At the HSE06 hybrid DFT level, the (010) surface of Pb3SeTe2 in Pmmn (12.7 Å film) shows a theoretical band gap Eg of 1.47 eV.